When an O atom (bonded to 2 In and 1 Zn; 3.47 Å from the defect) at an O vacancy (charge +2; the missing O was bonded to 3 In; nearest metals In at 2.3 Å, In at 2.4 Å, In at 3.0 Å, Ga at 3.5 Å and In at 3.6 Å) in amorphous InGaZnO4 with a low mass density of 5.53 g cm⁻³ is calculated with HSE06 on r²SCAN geometries (remark: such values missed their lab check; a learned potential made the glass; includes a lasting rearrangement of the glass), the quadrupole coupling C_Q of ¹⁷O is 6.12 MHz.